Simulation summary

- α-cristobalite SiO2(101) with 2.4 trimethylsilyl-capped oxygen atoms and 2.4 OH groups per nm², band of the rock of CH3 bonded to Si (mixed with the motion of the slab's own bonds; the highest in wavenumber of 3 such; 4 modes per cell) at the reacting site before the step O-H* + HfCl4 → O-HfCl3* + HCl, 1.6 nm² cell: r2SCAN+rVV10 (remark: not checked against measurements; one of several forms of this termination; less sure, as it couples to atoms that were held) I_IR per cell (E ⊥ surface) 44 km/mol